DFT results

crystal	space group	system	method	remark	result
ZrNiAl	P63/mmc	-	DFT (PBEsol)	-	electron-phonon resistivity at 300 K 30.9 uOhm cm
MgO2Sn	#107	+1% (100) biaxial strain	HSE06+D3	-	unit cell dimension c 9.327 Å; D_calc 4.327 g/cm^3; avg. NN distance r_NN 2.046 Å; minimum first-shell coordination distance d_min of O 2.006 Å; maximum distance from O to its first-shell neighbors 2.154 Å
NaRhSe2	#166	-	DFT (PBEsol)	without LO-TO splitting	highest-frequency Γ mode without LO–TO splitting 240 cm⁻¹
SSeSi	#12	under an applied pressure of 3 GPa	DFT-LDA	doubtful: it relaxed to a cell whose proportions differ from the given one's by over 8%; without LO-TO splitting	highest-frequency Γ mode without LO–TO splitting 580 cm⁻¹